First-principles data

r²SCAN predicts that Hf3O2 [R-3c, rhombohedral] has a net magnetic moment μ of 0.0 μB per atom. r²SCAN+rVV10 predicts that SnBi3Sb6 [R3m, rhombohedral] has a modulus of rigidity of 16 GPa and a modulus of elasticity in tension of 42 GPa. r²SCAN predicts that CaTeO3 [Pnma, orthorhombic] (temperature: 300) has a lattice thermal conductivity along [001] at 300 K obtained by solving the BTE with r2SCAN force constants of 4.62 W m⁻¹ K⁻¹. r²SCAN predicts that Fe3Pt [P4/mmm, tetragonal] has a ρ of 11.52 g cm⁻³, a decomposition energy ΔEd (compound minus competing phases) of 33 meV/atom, a crystal binding energy relative to isolated atoms of 5.09 eV atom⁻¹ and an electronic density of states at the Fermi level N(EF) of 0.55 per eV per atom. strained cells' levels (r²SCAN, without spin-orbit coupling) predicts that AgHg2AlTe4 [I-4, tetragonal] (temperature: 300, bands: hse06, carriers: electrons, doping: 19) has an electron deformation potential of 5.6 eV. r²SCAN+rVV10 gives BaCa6Mg3Sn2Si6O24 [P-3, trigonal] a net magnetic moment μ of 0.0 μB per atom. r²SCAN predicts that CrMoN4 [Pmmn] has a bulk modulus B of 342 GPa. r²SCAN predicts that the (010) surface of MgAl2GeN4 [Pmn21, orthorhombic] has an IP of 4.9 eV. Boltzmann equation in r²SCAN predicts that MgZr4N6 [C2/m] (temperature: 300) has a Tr(κL)/3 at 300 K from DFT (r2SCAN) and the Boltzmann transport equation of 4.60 W m⁻¹ K⁻¹, a r2SCAN BTE phonon thermal conductivity κph in the direction of poorest heat conduction at 300 K of 3.23 W m⁻¹ K⁻¹, a highest-to-lowest directional ratio of lattice thermal conductivity κl at 300 K obtained by solving the BTE with r2SCAN force constants of 1.77, a mean phonon Γ/ω (r2SCAN, 300 K) of 3.7 % and a wave-like tunneling fraction of the lattice thermal conductivity at 300 K from the Boltzmann transport equation with r2SCAN of 12.61 %. r²SCAN0 predicts that NaHoF4 [P-1, triclinic] has an atomic volume of 14 A^3/atom. r²SCAN predicts that ordered Ga0.5Al0.5F3 [R32, rhombohedral] has a phonon thermal conductivity κph in the direction where it is highest, from the Boltzmann equation with r2SCAN at 300 K of 10.83 W m⁻¹ K⁻¹. HSE06 predicts that ordered Ga0.2Al0.8As [I-4, tetragonal] has a computed direct band gap of 2.56 eV.